DFT results

[r²SCAN with the gap of HSE06, with independent particles] CaTi2SnO6 (Pmc2_1): film extinction coefficient at 633 nm = 0.00, film n at 633 nm = 2.47
[r²SCAN with the gap of HSE06, with independent particles] half-Heusler LiMgP (F-43m): film extinction coefficient at 633 nm = 0.00, film n at 633 nm = 2.69
[r²SCAN with the gap of HSE06, with independent particles] LiMg2NTe (P4/mmm): film extinction coefficient at 633 nm = 0.01, film n at 633 nm = 2.97
[r²SCAN with the gap of HSE06, with independent particles] orthorhombic Bi4Ti3O12 (Aea2): film extinction coefficient at 633 nm = 0.00, film n at 633 nm = 2.43
[r²SCAN+rVV10 with the gap of HSE06, with independent particles] MgGe2B12 (C2/m): film extinction coefficient at 633 nm = 0.00, film n at 633 nm = 2.92
[r²SCAN+rVV10 with the gap of HSE06, with independent particles] r-BS (R-3m): film extinction coefficient at 633 nm = 0.00, film n at 633 nm = 2.47
[r²SCAN with the gap of HSE06, with independent particles] ZnGaNbW2O8 (Cmc2_1): film extinction coefficient at 633 nm = 0.00, film n at 633 nm = 2.68
[r²SCAN with the gap of HSE06, with independent particles] CaHgTi2O6 (P4_22_12): film extinction coefficient at 633 nm = 0.00, film n at 633 nm = 2.46